Calculated properties

N12 predicts that MgCu2GeTe2Se2 (Fmm2) has an energy of mixing ΔE_mix (reference states: MgCu2GeSe4 and MgCu2GeTe4, both in space group I-42m) of 17.71 meV atom⁻¹. B3PW91 predicts that AgHg2BSe2S2 (Pmn2_1) has a theoretical bandgap energy of 1.5 eV. rMS-RPBEl gives RuCoNiAl3 (P4mm) (under biaxial strain of -1% in the (110) plane) a D(E) averaged from about 0.2 eV below to about 0.2 eV above EF of 0.347 states/eV per atom, an E(ε) − E(0) of 3.372 meV atom⁻¹ and a mean in-plane stress σ∥ (positive = tensile) of -4.358 GPa. PET-MAD-S 1.6 (machine-learned potential) predicts that Sc6Bi2SbS3 (C2/m) has a shear modulus (VRH average) of 48.31 GPa, an aggregate Young's modulus Y (VRH) of 119.7 GPa, a Γ-point frequency of the computational cell's topmost phonon branch of 285.9 cm^-1, an energy of mixing ΔE_mix (reference states: Sc2BiS and Sc2SbS, both in space group R-3m) of 8.911 meV atom⁻¹, a Poisson's ratio (Voigt–Reuss–Hill average) of 0.239 and a polycrystalline longitudinal elastic wave velocity vl of 4.919 km s⁻¹. PBEsol gives Ta5Co (Cmmm) a net spin moment of 0.1 μB/atom. PET-OMat-S (machine-learned potential) gives ordered Ga0.6Al0.4As (Imm2) a direction-averaged lattice contribution to the thermal conductivity at 300 K of 25.34 W/(m·K) and a directionally averaged lattice thermal conductivity at 300 K without isotope scattering of 25.63 W/(m·K). r2SCAN predicts that Co3SiAl2 (P4/mmm) has a D(E) averaged from about 0.2 eV below to about 0.2 eV above EF of 0.324 states/eV per atom, a spin polarization P close to the Fermi level of 57.12 % and a largest local magnetic moment (spin contribution) of 0.683 μB. PBEsol predicts that Zn3PdAg (C2/c) (at p = 2.5 GPa) has a volume of 14 Å³/atom. LDA predicts that Ti4N (Pm-3m) (at the lattice parameters of Zr4N) has a D(E) averaged from about 0.2 eV below to about 0.2 eV above EF of 1.344 states/eV per atom and a largest local magnetic moment (spin contribution) of 0.000 μB. HSE06 gives chalcopyrite CuTlTe2 a volume of 31 Å³/atom. r2SCAN gives Ti4BN3 (Pm-3m) a formation enthalpy of -1.7 eV/atom. PBEsol+DMFT predicts that TiIrBi (F-43m) (at p = 2 GPa) has a max. long-lived d moment (PM state) of 0.012 μB and a maximum instantaneous local moment of a d shell of 1.574 μB. AM05 gives MnNi2Al3 (P4/mmm) a D(E) averaged from about 0.2 eV below to about 0.2 eV above EF of 0.467 states/eV per atom, a spin polarization P close to the Fermi level of -18.03 % and a largest local magnetic moment (spin contribution) of 2.064 μB. PET-OMat-S (machine-learned potential) gives ordered Hf0.5Ti1.5MoPt (I4mm) (under biaxial strain of -1.2% in the (110) plane) a volume of 16 Å³/atom. HISS predicts that LiRuF6 (R-3) has a largest local magnetic moment (spin contribution) of 1.960 μB. PBEsol predicts that Ta3Pd2 (I4/mmm) (+2% biaxial strain in the (001) plane, other dimensions held) has a D(E) averaged from about 0.2 eV below to about 0.2 eV above EF of 0.729 states/eV per atom, an E(ε) − E(0) of 19.13 meV atom⁻¹ and a mean in-plane stress σ∥ (positive = tensile) of 8.910 GPa. r2SCAN gives ZrTaSi (I4/mmm) a unit-cell parameter a of 3.843 angstrom, a cell parameter along the c axis of 14.74 angstrom, a crystal density of 9.158 g/cm3, an average distance from each atom to its closest neighbor of 2.751 angstrom and an avg. distance from Si to its 9 NNs of 2.772 angstrom. PET-MAD-S 1.6+D3(BJ) (machine-learned potential) gives Ag2SnGeBr6 (R3) (-3% uniaxial strain along [0001]) (remark: without LO-TO splitting) a highest-frequency Γ mode without LO–TO splitting of 192 cm^-1. r2SCAN gives Co4PtNi (P6/mmm) (at p = 3 GPa) a volume strain εV of -1.340 %. LDA gives ZrTi2Ga4 (I4/mmm) (remark: doubtful: it includes the strain energy of another functional's geometry) a formation enthalpy of -0.6 eV/atom. PBEsol gives Co2AgAl2 (C2/m) a theoretical bandgap energy of 0.0 eV. MS2 predicts that BaMg2As2 (I4/mmm) has a theoretical smallest direct gap of 1.233 eV. r2SCAN+SOC predicts that SrMgCuZn (R3m) has a D(E) averaged from about 0.2 eV below to about 0.2 eV above EF of 0.489 states/eV per atom and an average electron speed at the Fermi level of 6.601 10⁵ m/s. rVV10 predicts that AuCN (R3m) has a volume of 19 Å³/atom.